Computed values

Crystal, Symmetry, Functional, Atomic volume [A^3/atom]
tetragonal CuCaTeF, P4/nmm, LAK, 19.5